When YScInN<sub>3</sub> (C2/m) is calculated with SevenNet-0 (machine-learned potential), the mean atomic volume is 13.2 A^3/atom.
When GeSi<sub>2</sub>O<sub>6</sub> (C2) (+3% biaxial strain in the (001) plane) is calculated with DFT (r2SCAN), the computed E<sub>g</sub> is 5.30 eV.